Simulation summary

Sc7Ge2Te2 in Imm2, (010) face, 13.7 Å film by r²SCAN → average nearest-neighbor distance ⟨dNN⟩ 2.774 Å, extent of the slab's atomic coordinates along the surface normal 12.47 Å, separation of the closest pair of atoms 2.634 Å
NbRhPtCu in I-4m2, (100) surface, 5.9 Å film by r²SCAN → average nearest-neighbor distance ⟨dNN⟩ 2.645 Å, extent of the slab's atomic coordinates along the surface normal 3.888 Å, separation of the closest pair of atoms 2.585 Å
HoAsO4 in I41/amd, (110) surface, 5.0 Å film by GGA-PBEsol → average nearest-neighbor distance ⟨dNN⟩ 1.792 Å, extent of the slab's atomic coordinates along the surface normal 4.441 Å, separation of the closest pair of atoms 1.687 Å
monoclinic ScOF in P21/c, (010) surface, 10.2 Å film by r²SCAN → average nearest-neighbor distance ⟨dNN⟩ 2.030 Å, extent of the slab's atomic coordinates along the surface normal 9.309 Å, separation of the closest pair of atoms 1.872 Å
Mg4La2PtAg in Amm2, (110) face, 7.8 Å film by r²SCAN → average nearest-neighbor distance ⟨dNN⟩ 2.763 Å, extent of the slab's atomic coordinates along the surface normal 7.358 Å, separation of the closest pair of atoms 2.584 Å
LaPd4Sn6, (001)-oriented film, about 10 Å thick (on the ordered crystal's own axes), with Ge for the outermost Sn by GGA-PBEsol → average nearest-neighbor distance ⟨dNN⟩ 2.633 Å, thickness excluding van der Waals radii 8.623 Å, distance from a substituted site to the nearest host atom in the film 2.560 Å
Ca3Ir2Ge4 in C2/m, (010) surface, 6.4 Å film by r²SCAN → average nearest-neighbor distance ⟨dNN⟩ 2.587 Å, extent of the slab's atomic coordinates along the surface normal 4.658 Å, separation of the closest pair of atoms 2.342 Å
HfNi2As2 in P-3m1, (11-20) face, 5.9 Å film by r²SCAN → average nearest-neighbor distance ⟨dNN⟩ 2.353 Å, extent of the slab's atomic coordinates along the surface normal 4.297 Å, separation of the closest pair of atoms 2.239 Å
MgZn2WN4 in I-42m, (100) face, 7.0 Å film by HSE → average nearest-neighbor distance ⟨dNN⟩ 1.880 Å, extent of the slab's atomic coordinates along the surface normal 6.913 Å, separation of the closest pair of atoms 1.798 Å
Ni3Cu2Al in P-3m1, (0001) surface, 12.3 Å film by r²SCAN → average nearest-neighbor distance ⟨dNN⟩ 2.465 Å, extent of the slab's atomic coordinates along the surface normal 10.58 Å, separation of the closest pair of atoms 2.447 Å
W3MoC4, (100)-oriented film, about 7 Å thick ({11-20} on the underlying hexagonal axes), with Cr for the outermost Mo by GGA-PBEsol → average nearest-neighbor distance ⟨dNN⟩ 2.081 Å, thickness excluding van der Waals radii 5.572 Å, distance from a substituted site to the nearest host atom in the film 1.927 Å
Rh, (001) film, about 9 Å thick, with Pt for the outermost Rh by GGA-PBEsol → average nearest-neighbor distance ⟨dNN⟩ 2.674 Å, thickness excluding van der Waals radii 7.608 Å, distance from a substituted site to the nearest host atom in the film 2.701 Å